DFT results

With r2SCAN, we obtain for Co$_{3}$RhSn$_{3}$Ge$_{3}$Te$_{6}$ (#148) an atomic volume of 22.8 A^3/atom.
Calculations on Mn$_{2}$Ge (#189) with r2SCAN yield a bulk modulus B of 123 GPa.